{"formula": "Co-Au-Sn compound CoAuSn6", "sg": "R-3, rhombohedral", "case": "Al-on-Co substitution, on 1 of 4 sublattice sites", "xc": "hybrid DFT (HSE06)", "remark": "doubtful", "substitution energy E_sub [eV]": 0.17}
{"formula": "TiNb3C2N2", "sg": "I4/mmm, tetragonal", "case": "Hf-on-Nb substitution (next to 2 C and 4 N), on 1 of 12 sublattice sites", "xc": "DFT-PBEsol", "substitution energy E_sub [eV]": -1.26}
{"formula": "Ag2GaGeTe4", "sg": "I-4, tetragonal", "case": "Al-on-Ga substitution, on 1 of 4 sublattice sites", "xc": "MACE-MPA-0 (machine-learned potential)", "substitution energy E_sub [eV]": -0.29}
{"formula": "L12 FePd3", "case": "Re-on-Pd substitution, on 1 of 24 sublattice sites", "xc": "optPBE-vdW", "remark": "doubtful: it includes the strain energy of another functional's geometry", "substitution energy E_sub [eV]": 1.11}
{"formula": "lanthanum zinc aluminum sulfide La3ZnAlS7", "sg": "P63, hexagonal", "case": "Lu-on-La substitution, on 1 of 12 sublattice sites", "xc": "DFT (r2SCAN)", "substitution energy E_sub [eV]": 1.10}
{"formula": "silver copper tin sulfide Ag2CuSnS4", "sg": "I-4, tetragonal", "case": "Bi-on-Sn substitution, on 1 of 4 sublattice sites", "xc": "hybrid DFT (HSE06)", "substitution energy E_sub [eV]": 0.98}
{"formula": "SbS2", "sg": "C2/m, monoclinic", "case": "Bi-on-Sb substitution (site 2 of 2), on 1 of 12 sublattice sites", "xc": "optB88-vdW", "remark": "doubtful: it includes the strain energy of another functional's geometry", "substitution energy E_sub [eV]": -0.31}
{"formula": "akimotoite (MgSiO3)", "sg": "R-3", "case": "C substituting for O, 1 in 42", "xc": "DFT-PBEsol", "remark": "doubtful: the cell isn't fully relaxed", "substitution energy E_sub [eV]": 9.39}
{"formula": "TiAl3-type Pd3In", "case": "Rh-on-Pd substitution (site 2 of 2), on 1 of 24 sublattice sites", "xc": "DFT-PBEsol", "substitution energy E_sub [eV]": 0.78}
{"formula": "calcium ruthenium oxide Ca2Ru3O8", "sg": "P1, triclinic", "case": "Ir-on-Ru substitution (site 2 of 3), on 1 of 6 sublattice sites", "xc": "DFT (LDA)", "remark": "doubtful: it includes the strain energy of another functional's geometry", "substitution energy E_sub [eV]": 0.77}
{"formula": "MgPbBr4", "sg": "P2/m", "case": "Sn substituting for Pb, 1 in 4", "xc": "MS0", "remark": "doubtful: it includes the strain energy of another functional's geometry", "substitution energy E_sub [eV]": 0.51}
{"formula": "molybdenum dioxide", "sg": "R3m, rhombohedral", "case": "P-on-O substitution (site 1 of 2), on 1 of 24 sublattice sites", "xc": "TM", "remark": "doubtful: it includes the strain energy of another functional's geometry", "substitution energy E_sub [eV]": 3.71}
{"formula": "Ca4MgAu", "sg": "F-43m", "case": "Li substituting for Mg, 1 in 4", "xc": "r2SCAN+D3(BJ)-ATM+SOC", "substitution energy E_sub [eV]": 0.21}
{"formula": "gold zinc germanide AuZnGe", "sg": "F-43m, cubic", "case": "Ni-on-Zn substitution, on 1 of 8 sublattice sites", "xc": "DFT (r2SCAN)", "substitution energy E_sub [eV]": 0.82}
{"formula": "Mg2SiO4", "sg": "Cmc21", "case": "Cu substituting for Mg (4-fold site), 1 in 20", "xc": "r2SCAN-L", "remark": "doubtful: it includes the strain energy of another functional's geometry", "substitution energy E_sub [eV]": 4.52}
{"formula": "Bi2Ge3O9", "sg": "P63/m, hexagonal", "case": "Si-on-Ge substitution, on 1 of 6 sublattice sites", "xc": "r2SCAN+D3(BJ)", "remark": "doubtful: it includes the strain energy of another functional's geometry", "substitution energy E_sub [eV]": -3.85}
{"formula": "LaIr2SnGe", "sg": "Cmme", "case": "Pt substituting for Ir (5-fold site), 1 in 12", "xc": "DFT-PBEsol", "substitution energy E_sub [eV]": -0.78}
{"formula": "InGaS3", "sg": "P61", "case": "Sn substituting for In, 1 in 6", "xc": "DFT (r2SCAN)", "substitution energy E_sub [eV]": 1.48}
{"formula": "Ca-Mg-Zn-Al compound Ca2MgZn4Al3", "sg": "C222, orthorhombic", "case": "Ge-on-Al substitution (5-fold site), on 1 of 9 sublattice sites", "xc": "DFT (LDA)", "remark": "doubtful: it includes the strain energy of another functional's geometry", "substitution energy E_sub [eV]": -0.48}
{"formula": "ordered HfS1.5Te0.5", "case": "Sb-on-Te substitution in a sheet, on 1 of 6 sublattice sites", "xc": "DFT-PBEsol", "substitution energy E_sub [eV]": 1.41}
{"formula": "LaSe2", "sg": "C2/m", "case": "S substituting for Se (next to 4 La and 1 Se), 1 in 16", "xc": "PET-OMat-S (machine-learned potential)", "substitution energy E_sub [eV]": -0.23}
{"formula": "rock-salt tin monoselenide", "case": "Y-on-Sn substitution, on 1 of 16 sublattice sites", "xc": "hybrid DFT (HSE06)", "remark": "doubtful", "substitution energy E_sub [eV]": -3.36}
{"formula": "sodium ruthenium bismuth oxide NaRuBi2O6", "sg": "R3, rhombohedral", "case": "S-on-O substitution (3-fold site), on 1 of 18 sublattice sites", "xc": "hybrid DFT (HSE06)", "remark": "doubtful: it includes the strain energy of another functional's geometry", "substitution energy E_sub [eV]": 1.95}
{"formula": "Mg-Au-Cu compound Mg4Au3Cu", "sg": "R-3m, rhombohedral", "case": "Pd-on-Au substitution (14-fold site), on 1 of 12 sublattice sites", "xc": "r2SCAN+SOC", "remark": "doubtful: it includes the strain energy of another functional's geometry", "substitution energy E_sub [eV]": -0.22}